Compound & Space group & Method & Result \\
\hline
FeLi$_{2}$RbO$_{3}$ & Cmcm & r²SCAN+U & site magnetic moment (max.) 3.65 μB; μ_0M_s 0.00 T; energy by which FM order is favored over the best competing order -152 meV per magnetic atom \\
FeNb$_{4}$P & P4/nbm & DFT-r2SCAN & site magnetic moment (max.) 1.66 μB; μ_0M_s 0.00 T; absolute spin polarisation at the Fermi level 0.00 %; energy by which FM order is favored over the best competing order -43 meV per magnetic atom \\
Ti$_{2}$Zr$_{3}$Si$_{3}$ & P6$_{3}$/mcm & DFT-r2SCAN & site magnetic moment (max.) 0.27 μB; μ_0M_s 0.00 T; absolute spin polarisation at the Fermi level 0.00 %; energy by which FM order is favored over the best competing order -5 meV per magnetic atom \\
V$_{5}$BiO$_{10}$ & P1 & r²SCAN+U & site magnetic moment (max.) 1.40 μB; μ_0M_s 0.45 T; energy by which FM order is favored over the best competing order 3.5 meV per magnetic atom \\